First-principles data

According to PBEsol, a Ca_Sc center (site 2 of 2) in YSc4In3N8 (P2/m, monoclinic) (substituted fraction x = 1/12) has a substitution energy of 2.87 eV.